First-principles data

According to r2SCAN+rVV10, Ag(100) (Fm-3m) grown on SrZrO3(010) (Pnma) has a closest atomic contact across the interface of 2.35 Å and an interface dipole Δ of 1.04 eV.

At the r2SCAN+rVV10 level, Fm-3m AcH2(110) on Pna21 ZnCl2(010) (remark: this method failed a lab check: work of separation) shows a work of separation of 1.64 J/m2.

According to r²SCAN, the Bi/Si(001) interface has an interfacial energy γ of 0.647 J/m2.

According to r²SCAN, MgZr3N (021) [Cmcm, orthorhombic] has a surface energy γ of 1.69 J/m2.

According to r2SCAN+rVV10 with HSE06 band edges, the CaO2(001) (I4/mmm)/MgSb2O6(100) (P4_2/mnm) interface has a valence-band offset (CaO2 minus MgSb2O6) of 2.60 eV and a conduction-band offset (CaO2 minus MgSb2O6) of 4.44 eV.

According to r2SCAN+rVV10, SrGa2Te4(010) (Cccm) grown on BeS(111)B (F-43m) has a work of separation of 0.709 J/m2, a closest atomic contact across the interface of 2.41 Å and an interface dipole Δ of -1.55 eV.

According to r2SCAN+rVV10, P4/nmm ZrS(001) on Fm-3m MgO(100) has a closest atomic contact across the interface of 2.87 Å and an interface dipole Δ of 0.337 eV.

At the HSE06 + spin-orbit coupling level, Al0.1875Ga0.8125N/Al0.8125Ga0.1875N on a (0001) Al0.1875Ga0.8125N substrate (remark: this method failed a lab check: barrier for holes) shows a valence-band offset (Al0.1875Ga0.8125N minus Al0.8125Ga0.1875N) of 0.348 eV.

At the r²SCAN level, Zn2Mn3Cr4GeSe3S5 [P31m] shows a site magnetic moment (max.) of 4.23 Bohr magnetons, a μ_0M_s of 1.07 T, an absolute value of the spin polarization at EF of 80 % and an energy gain of the FM state over the most stable alternative spin configuration of 6 meV per magnetic atom.

According to GGA-PBEsol, β-ZrSi [Cmcm] has a K0 of 153 GPa.

According to r2SCAN+rVV10 with HSE06 band edges, the GaF3(10-14) (R-3c)/ZnAl2S4(110) (Fd-3m) interface has a valence-band offset (GaF3 minus ZnAl2S4) of -4.86 eV and a conduction-band offset (GaF3 minus ZnAl2S4) of -0.513 eV.

According to r2SCAN+rVV10 with HSE06 band edges, Th(100) (Fm-3m) on top of SrO(100) (Fm-3m), fit 2 (remark: this method failed a lab check: a barrier's change between two metals on one substrate) has a Schottky barrier height for electrons of 0.418 eV and a Schottky barrier height for holes of 4.36 eV.

According to r2SCAN+rVV10 with HSE06 band edges, the ZnTe(111)B (F-43m)/SrMg2Bi2(0001) (P-3m1) interface, fit 2 has a valence-band offset (ZnTe minus SrMg2Bi2) of -0.802 eV and a conduction-band offset (ZnTe minus SrMg2Bi2) of 0.668 eV.

At the r2SCAN+rVV10 with HSE06 band edges level, Co(100) (Fm-3m) on top of ZnP2(001) (P4_32_12) (remark: this method failed a lab check: a barrier's change between two metals on one substrate) shows a Schottky barrier height for electrons of 0.844 eV and a Schottky barrier height for holes of 1.28 eV.

At the r2SCAN+rVV10 level, BaSnF6(10-10) (R-3) grown on GeAsSe(001) (Pnna) shows a work of separation of 0.176 J/m2, a closest atomic contact across the interface of 2.99 Å and an interface dipole Δ of 0.0658 eV.

According to r2SCAN+rVV10, CaIn2 [P6_3/mmc, hexagonal] (partner: Al(111), face: (0 0 1)) has a work of adhesion to Al(111) (r2SCAN+rVV10) of 1.19 J/m2 and a ratio of work of adhesion to work of cohesion for the interface with Al(111) (DFT, r2SCAN+rVV10) of 0.54.

At the r2SCAN+rVV10 level, BaF2(110) (Fm-3m) grown on CuGaS2(110) (I-42d) shows a work of separation of 0.474 J/m2, a closest atomic contact across the interface of 1.82 Å and an interface dipole Δ of -1.85 eV.

According to r2SCAN+rVV10 with HSE06 band edges, the KI(100) (Fm-3m)/HfZrO4(001) (P2_1) [ferroelectric hafnia (100)] interface has a valence-band offset (KI minus HfZrO4) of 1.54 eV and a conduction-band offset (KI minus HfZrO4) of 0.535 eV.

According to r2SCAN+rVV10 with HSE06 band edges, Fm-3m Ir(111) on Fm-3m LiH(100) (remark: this method failed a lab check: a barrier's change between two metals on one substrate) has a Schottky barrier height for electrons of 0.420 eV and a Schottky barrier height for holes of 3.54 eV.

At the r2SCAN+rVV10 with HSE06 band edges level, the AlInP2(001) (P-4m2) [zincblende (100)]/RuS2(100) (Pa-3) interface shows a valence-band offset (AlInP2 minus RuS2) of 0.509 eV and a conduction-band offset (AlInP2 minus RuS2) of 0.947 eV.

At the r2SCAN+rVV10 level, CrO2(100) (P4_2/mnm) grown on Ta(110) (Im-3m) shows a work of separation of 4.53 J/m2, a closest atomic contact across the interface of 1.99 Å and a work function of CrO2 minus that of Ta of 1.56 eV.

At the r²SCAN level, CaSb [P6_3/mmc, hexagonal] shows an enthalpy of formation of -1.10 eV/atom.

At the r2SCAN+rVV10 level, HfTe3(10-1) (P2_1/m) grown on La2Zr2O7(110) (Fd-3m) (remark: this method failed a lab check: work of separation) shows a work of separation of 0.861 J/m2.

At the r2SCAN+rVV10 level, LiCl(100) (Fm-3m) grown on HfO2(100) (P4_2/nmc), fit 3 shows a work of separation of 1.17 J/m2, a closest atomic contact across the interface of 1.96 Å and an interface dipole Δ of 1.01 eV.